Calculated properties

- α-cristobalite SiO2(101) with a single-silanol density of 4.9 nm⁻², band of the O-H stretch of weakly hydrogen-bonded OH bonded to Si (the higher in wavenumber of 2 such; one mode per cell) at the reacting site before the step In-O-H* + HfCl4 → In-O-HfCl3* + HCl (earlier: InMe3 binds at O-H and loses Me as CH4, then H2O replaces the grafted group's Me with OH, releasing CH4 (twice)), lateral cell size 1.6 nm²: rev-vdW-DF2 (remark: such values missed their lab check in r2SCAN+rVV10) harmonic normal-mode frequency 3626 cm^-1
- rutile SnO2, defect pair of a substitutional N impurity at the O site and a substitutional N impurity at the O site, charge +2, C1 symmetry, local vibrational mode: the only one, mainly a stretch of N-N: RPBE at r²SCAN's lattice (remark: its lab check passed, but had no case like this) mode frequency (harmonic) 1320 cm^-1
- hydroxylated α-Al2O3(0001) surface with 15.3 bridging OH groups per nm², band of the skeletal bend at CH bonded to two C and Ru (mixed with the antisymmetric Ru-C stretch of CH bonded to two C and Ru; one mode per cell) at the reacting site after the step O-H* + Ru(EtCp)2 → O-Ru(EtCp)* + EtCpH, lateral cell size 1.4 nm²: rev-vdW-DF2 (remark: such values missed their lab check in r2SCAN+rVV10; the product may have lower forms) harmonic normal-mode frequency 558 cm^-1
- beta-Si3N4, defect pair of the O interstitial and a substitutional P impurity at the Si site, charge 0, Cs symmetry, local vibrational mode: the 3rd highest of 3, mostly of atoms other than the defect's P and O, in a phonon gap: RPBE at r²SCAN's lattice (remark: its lab check passed, but had no case like this) mode frequency (harmonic) 793 cm^-1
- a-InGaZnO4 (6.9 OH/nm²), band of the bend of OH bonded to Ga and In (the highest in wavenumber of 4 such; one mode per cell) at the reacting site before the step O-H* + MoO2Cl2 → O-MoO2Cl* + HCl, lateral cell size 1.2 nm²: PBEsol (remark: such values missed their lab check in r2SCAN+rVV10; one small patch, and a learned potential made the glass) harmonic normal-mode frequency 1073 cm^-1
- bare Mo(110), band of the rock of CH3 bonded to Si (mixed with the rock of CH3 bonded to Mo and Si; the higher in wavenumber of 2 such; one mode per cell) at the reacting site before the step Cl* + SiMe3* → SiMe3Cl (earlier: SiMe3Cl dissociates at its bond to Cl), 1.1 nm² cell: rev-vdW-DF2 (remark: such values missed their lab check in r2SCAN+rVV10) harmonic normal-mode frequency 800 cm^-1
- Ge, defect pair of the Li interstitial and substitutional Si, at the measured lattice, charge +1, C2v symmetry, local vibrational mode: the 4th highest of 6, shared by the defect's Si and Li: r2SCAN mode frequency (harmonic) 380 cm^-1, harmonic frequency with ⁶Li replacing ⁷Li at the defect's Li site 401 cm^-1, harmonic frequency with the defect's ²⁸Si replaced by ³⁰Si 378 cm^-1
- bare Rh(111), band of the bend of CH bonded to two C and Co (mixed with the C-C stretch of CH bonded to two C and Co; the 4th highest in wavenumber of 6 such; 2 modes per cell) at the reacting site after the step CoCp(CO)2 → Co(C5H5)(CO)* + CO*, 1.0 nm² cell: PBEsol (remark: such values missed their lab check in r2SCAN+rVV10; the product may have lower forms) mean harmonic wavenumber weighted by IR intensity 989 cm^-1
- GaP, P-on-Ga antisite, charge 0, C3v symmetry, local vibrational mode: the 2nd highest of 3, mostly of atoms other than the defect's P, 2-fold degenerate, in a phonon gap: r2SCAN (remark: its lab check passed, but had no case like this) mode frequency (harmonic) 316 cm^-1, vibrational wavenumber in the harmonic approximation using a cell with 64 sites and a single k point 318 cm^-1
- bare (111)-oriented Ir, band of the up-and-down vibration of H bonded to three Ir (one mode per cell) at the reacting site before the step F* + H* → HF (earlier: HF dissociates at a bond to H), lateral cell size 1.0 nm²: rev-vdW-DF2 (remark: such values missed their lab check in r2SCAN+rVV10) harmonic normal-mode frequency 1139 cm^-1
- Si(111) surface with all other sites capped by H, band of the Si-Si stretch of SiH bonded to two Cl and Si (mixed with the symmetric Si-Cl stretch of Cl bonded to Si; motion of the slab's own bonds; one mode per cell) at the reacting site after the step SiH2Cl2(g) → SiHCl2* + H* (at two neighbouring top atoms (bare Si and bare Si)), lateral cell size 1.2 nm²: rev-vdW-DF2 (remark: the product may have lower forms; less sure, as it couples to atoms that were held) harmonic normal-mode frequency 416 cm^-1
- h-BN (space group P63/mmc), defect pair of a N-on-B antisite and a substitutional C impurity at the B site, at the measured lattice, charge 0, C1 symmetry, local vibrational mode: the only one, mainly a stretch of N-C: HSE06 (remark: may lie within the host's longitudinal optical band) mode frequency (harmonic) 1651 cm^-1
- hydroxylated monoclinic HfO2(-111), with 2.3 terminal OH and 2.3 bridging OH per nm², band of the Hf-O stretch of O bonded to Hf and Ta (mixed with the antisymmetric Hf-O stretch of O bonded to three Hf and Ta; one mode per cell) at the reacting site after the step O-H* + TaCl5 → O-TaCl4* + HCl, 1.3 nm² cell: rev-vdW-DF2 (remark: such values missed their lab check in r2SCAN+rVV10; the product may have lower forms) harmonic normal-mode frequency 531 cm^-1
- monoclinic ZrO2 (space group P21/c), N on O's site next to Sr on Zr's site, charge +3, at a 3-fold site of O, C1 symmetry, local vibrational mode: the highest of 2: RPBE at r²SCAN's lattice (remark: its lab check passed, but had no case like this) mode frequency (harmonic) 1208 cm^-1
- AlN(10-10), with one NH2 on each top Al and one H on each top N, band of the Al-N stretch of NH2 bonded to Al (one mode per cell) at the reacting site after the step N-H* + Hf(NEtMe)4 → N-Hf(NEtMe)3* + HNEtMe, 0.9 nm² cell: r²SCAN+rVV10 (remark: noisy force constants; the product may have lower forms) harmonic normal-mode frequency 726 cm^-1, harmonic wavenumber after deuteration (H → D) 707 cm^-1
- bare Cu(111), band of the symmetric Mo-O stretch of O bonded to Cu and Mo (one mode per cell) at the reacting site after the step MoO2Cl2 → MoO2Cl* + Cl*, 0.9 nm² cell: r²SCAN+rVV10 (remark: such values missed their lab check in r2SCAN+rVV10; the product may have lower forms) harmonic normal-mode frequency 883 cm^-1
- clean GaN(10-10), band of the symmetric N-C stretch of CH3 bonded to N (4 modes per cell) at the reacting site after the step Hf(NMe2)4 → Hf(NMe2)3* + NMe2*, lateral cell size 1.0 nm²: r²SCAN+rVV10 (remark: the product may have lower forms) mean harmonic wavenumber weighted by IR intensity 929 cm^-1, harmonic wavenumber after deuteration (H → D) 817 cm^-1
- bare Al(111), band of the Al-Cl stretch of Cl bonded to Al and Mo (mixed with the motion of the slab's own bonds; the lower in wavenumber of 2 such; 2 modes per cell) at the reacting site after the step MoCl4* → MoCl3* + Cl* (earlier: MoCl5 dissociates at its bond to Cl), 1.1 nm² cell: rev-vdW-DF2 (remark: such values missed their lab check in r2SCAN+rVV10; the product may have lower forms) mean harmonic wavenumber weighted by IR intensity 361 cm^-1
- fluorite CaF2, defect pair of a native F interstitial and a substitutional O impurity at the F site, charge 0, C3v symmetry, local vibrational mode: the only one found about its light atoms, mainly a stretch of F-O: RPBE at r²SCAN's lattice (remark: the ground state's spin is unsure; the defect has a further local mode, which wasn't calculated) mode frequency (harmonic) 849 cm^-1
- hexagonal La2O3, defect pair of a substitutional Sr impurity at the La site and a substitutional Al impurity at the La site, charge -1, C1 but nearly Cs symmetry, local vibrational mode: the 3rd highest of 4: r2SCAN (remark: its lab check passed, but had no case like this) mode frequency (harmonic) 661 cm^-1
- cubic Y2O3, defect pair of a substitutional N impurity at the O site and a substitutional N impurity at the O site, charge +1, C2 symmetry, local vibrational mode: the only one, mainly a stretch of N-N: r2SCAN (remark: its lab check passed, but had no case like this) mode frequency (harmonic) 1062 cm^-1, harmonic LVM frequency (defect nitrogen pair as ¹⁵N¹⁵N instead of ¹⁴N¹⁴N) 1027 cm^-1
- MgO, substitutional B impurity at the Mg site, charge 0, C3v symmetry, local vibrational mode: the highest of 2: RPBE at r²SCAN's lattice (remark: its lab check passed, but had no case like this) mode frequency (harmonic) 720 cm^-1
- bare (110)-oriented W, band of the skeletal bend at C bonded to two C, N and two W (mixed with the skeletal bend at W bonded to N and 10 W; the 2nd highest in wavenumber of 3 such; one mode per cell) at the reacting site after the step aniline → NHPh* + H* (aniline dissociates at a bond to H), lateral cell size 1.1 nm²: PBEsol (remark: such values missed their lab check in r2SCAN+rVV10; the product may have lower forms) harmonic normal-mode frequency 445 cm^-1
- cuprite Cu2O, defect pair of the H interstitial and a substitutional Na impurity at the Cu site, charge +1, C1 symmetry, local vibrational mode: the highest of 6, mainly a stretch of O-H: r2SCAN (remark: the structure may be metastable in r2SCAN) mode frequency (harmonic) 3368 cm^-1, harmonic LVM frequency ω after D-for-H substitution at the defect 2453 cm^-1, harmonic LVM frequency with one ¹⁶O located 0.98 Å from the defect H replaced by ¹⁸O 3357 cm^-1
- Ru(0001) surface with a (2×2) overlayer of O in hcp hollows at 0.25 ML coverage, band of the Ru-O stretch of O bonded to three Ru and Ti (the higher in wavenumber of 2 such; one mode per cell) at the reacting site after the step Ti(NMe2)4 → Ti(NMe2)3* + NMe2*, lateral cell size 1.0 nm²: r²SCAN+rVV10 (remark: such values missed their lab check in r2SCAN+rVV10; the product may have lower forms) harmonic normal-mode frequency 478 cm^-1, harmonic wavenumber after deuteration (H → D) 475 cm^-1
- GaAs, defect pair of the H interstitial and an As-site vacancy, charge +2, C3v symmetry, local vibrational mode: the highest of 2, mainly a stretch of Ga-H: HSE06 at r²SCAN's lattice vibrational wavenumber in the harmonic approximation using a cell with 64 sites and a single k point 1624 cm^-1